Calculated properties

- shorted capacitor of polar (Pca21) Hf0.5Zr0.5O2 (001) on Ti-ended TiN(111) and under W(110), 8 cation planes thick, ordered alloy, rock-salt TiN and bcc W strained to fit the film, abrupt single-domain model, polarization counted from cubic fluorite, at the bottom electrode: r²SCAN+rVV10 (remark: this method missed its lab check; includes any change in the interface's bonding) Φn(P away from electrode) − Φn(P toward electrode) 0.64 eV, electron barrier change ΔΦn upon switching, scaled to the thick-film limit (polarization away from the electrode minus toward it) 0.65 eV, λ_eff 0.053 Å
- W (Im-3m), He interstitial defect (He_i), He(g) → He at the minimum-energy site, 4 W in its coordination shell: r²SCAN+rVV10 on rescaled r²SCAN geometries (remark: not checked against measurements) solution energy without ZPE correction 6.47 eV, solution energy including r2SCAN zero-point energy 6.56 eV
- 4-atom Ir cluster supported on α-cristobalite SiO2(101) with a single-silanol density of 4.9 nm⁻², putative global minimum, unreacted with the surface: r²SCAN+rVV10 (remark: this method missed its lab check; rests on an intact structure that is metastable against reacting with the surface) energy per atom above the bulk-metal reference 3.69 eV, Eb = (E_slab + n E_atom − E_cluster/slab)/n 3.89 eV, E_frag (2 + 2 atoms, fragments adsorbed) 4.16 eV
- gas-phase reaction Mn(EtCp)2 + NH3 → Mn(EtCp)(NH2) + EtCpH: ωB97M-V//PBE0-D3(BJ) (remark: not checked against measurements; the functionals disagree widely; a ground state's spin is unsure) enthalpy of reaction at 298 K 85.6 kJ mol⁻¹, ΔG (298 K, 1 bar) 54 kJ mol⁻¹, ΔG (500 K, 1 bar) 34 kJ mol⁻¹, ΔG (700 K, 1 bar) 15 kJ mol⁻¹
- wurtzite BeO (P6_3mc), defect pair of a H interstitial defect and F substituting for O (H_i–F_O), lowest-energy configuration for each charge state: DFT-r2SCAN (remark: not checked against measurements) lowest principal elastic dipole moment at charge 0 (positive sign: defect expands the lattice) 7.0 eV, intermediate eigenvalue of the elastic dipole tensor in charge state 0 (positive for lattice expansion) 9.5 eV, elastic dipole tensor, max. principal value (q = 0, > 0 for expansion) 16.9 eV
- diamond cubic Si (Fd-3m), interstitial H next to interstitial N, charge 0, C1 symmetry, local vibrational mode: the 2nd highest of 4, a bend or wag of H across its bond to N: DFT-r2SCAN (remark: the structure may be metastable in r2SCAN) harmonic frequency 1252 cm⁻¹, harmonic mode frequency ω (64-site supercell, Brillouin zone sampled at one point) 1241 cm⁻¹, ν̃_harm (¹⁴N → ¹⁵N at the defect's N) 1247 cm⁻¹
- interstitial H atom in the vicinity of the a-Al2O3/a-InGa3Zn2O8 interface, within amorphous InGa3Zn2O8, 0.1 Å off interface 2, attached to 1 O in charge state q = +1, to 1 Ga and 1 In in charge state q = -1, electron chemical potential at the VBM of a-InGa3Zn2O8, H2 molecules as reference: DFT-r2SCAN (remark: one site in one model; not checked against measurements) formation energy of the defect with charge q = -1 3.13 eV
- isolated neutral Mo–Ir diatomic system, lowest electronic state found, relative to the separated-atom limit: scalar-relativistic LDA (remark: not checked against measurements) E_int at R = 0.35 Å 10765.2 eV, E_int at R = 0.4 Å 7383.7 eV, E_int at R = 0.45 Å 5143.2 eV, E_int at R = 0.5 Å 3634.2 eV, E_int at R = 0.6 Å 1953.4 eV, E_int at R = 0.7 Å 1122.8 eV
- amorphous oxide of In and Ga in the atomic ratio 3:1, O atom (bonded to 4 In; 3.26 Å from the defect) at interstitial H (charge +1; as a hydroxyl; nearest metals In at 2.6 Å, In at 2.6 Å, Ga at 2.8 Å, In at 2.8 Å and In at 3.2 Å): DFT-r2SCAN (remark: such values missed their lab check; a learned potential made the glass; includes a lasting rearrangement of the glass) ¹⁷O NMR quadrupolar coupling parameter C_Q 2.01 MHz, quadrupolar asymmetry parameter ηQ 0.37
- 8-formula-unit SrHfO3 perovskite supercell with 1 La substituted for Sr and 1 N for O, unstressed, most stable arrangement identified, Pm space group, pseudo-cubic notation with a ≤ b ≤ c: r²SCAN+rVV10 (remark: this method missed its lab check) wavenumber of the soft transverse optical phonon polarised along a 216 cm⁻¹, soft TO mode frequency for E ∥ b 216 cm⁻¹, soft-mode frequency ωs in the c direction 133 cm⁻¹, soft-mode fraction of the ionic dielectric constant along a 0.17, soft-mode fraction of the ionic dielectric constant along b 0.16, c-axis soft-mode contribution normalized to the c-axis ionic dielectric constant 0.19
- aminated m-HfO2(001) surface with bridging NH2 and bridging OH coverages of 3.8 and 3.8 nm⁻², respectively, C atom (bonded to H and 2 C; one of 5 alike) of intact adsorbed aniline, adsorbate coverage of 0.95 per nm²: HSE06 ΔSCF on r²SCAN+rVV10 geometries (remark: not checked against measurements; the surface is metastable, as it has a lower form) core-level C 1s binding-energy shift (relative to C bonded to H and 2 C in gaseous aniline, 1.39 and 1.40 Å from its heavy neighbours) -0.39 eV
- pristine Ru(0001), band of the scissor of NH2 bonded to N and Ru (one mode per cell) at the reacting site after the step N2H4 → NHNH2* + H* (N2H4 dissociates at a bond to H), A_cell = 1.0 nm²: r²SCAN+rVV10 (remark: not checked against measurements; the product may have lower forms) surface-normal component of the infrared intensity per cell 18 km/mol